Simulation summary

With DFT (PBEsol), we obtain for a 2D sheet of SnSe (under an in-plane biaxial strain of +6%) an ionization potential of 4.96 eV. With HSE06@PBE, we obtain for a 2D sheet of InSbSnTe₄ (remark: doubtful) an ionization potential of 4.75 eV. Calculations on a 2D sheet of NpTeO₅ with DFT (r2SCAN) yield an ionization potential of 6.59 eV. Calculations on a sheet of InCl3 (on the lattice of InBr3) with hybrid DFT (HSE06) yield an ionization potential of 9.24 eV. With hybrid DFT (HSE06), we obtain for a 2D sheet of ScSb₃Se₄Te₂ (uniaxial strain of +3% in the sheet plane, transverse to the shortest primitive vector) (remark: doubtful) an ionization potential of 6.02 eV. Calculations on a 2D sheet of ordered PbS₀.₅Se₀.₅ (under an in-plane biaxial strain of +1.6%) with DFT (PBEsol) (remark: doubtful) yield an ionization potential of 4.51 eV. Calculations on a 2D sheet of AlOCl (in the VOCl lattice) with DFT (r2SCAN) yield an ionization potential of 8.47 eV. Calculations on a sheet of ScGeBiTe4 (+0.75% biaxial strain in its plane) with DFT-LDA (remark: doubtful) yield an ionization potential of 5.93 eV.